DFT results

When the (110) surface of Sc2CoIn [P4/mmm] (6.7 Å film) is calculated with DFT-PBEsol, the near-Fermi-level density of states (DOS, window half-width ≈ 0.2 eV) is 1.128 states/eV per atom and the max. atomic spin moment m<sub>s</sub> is 0.000 μ_B.
When a 2D form of GeBiSbTe4 [Pm] (2-layer stack) is calculated with hybrid DFT (HSE06) (remark: doubtful), the electron work function is 5.49 eV.
We ran MS-PBEl on AlGa<sub>3</sub>Ir<sub>4</sub> [P4/mmm] and found that its near-Fermi-level density of states (DOS, window half-width ≈ 0.4 eV) is 0.304 states/eV per atom.
We ran DFT (LDA) on a free-standing 2D crystal of 1T-CaI<sub>2</sub> (4L) and found that its CBM effective mass is 0.60 mₑ.